First-principles data

When the aqueous cleavage of the B-N bond of B(NH2)2-NHB(NH2)2 (a cluster model of boron nitride) by HF (3 further explicit waters, etchant at 1 mol/L, associative path) is calculated with r²SCAN-D4/SMD//B3LYP-D4 (remark: this method missed its lab check), the Gibbs free energy of the product complex relative to the separated reactants at 25 °C is -52.8 kJ mol⁻¹.
We ran ωB97M-V/C-PCM//B3LYP-D4 on the aqueous cleavage of the Si-N bond of SiF3-NHSiH3 (a cluster model of silicon nitride) by HF (2 further explicit waters, etchant at 1 mol/L, associative path) (remark: this method missed its lab check) and found that its Gibbs free energy of the product complex relative to the separated reactants at 25 °C is -55.5 kJ mol⁻¹.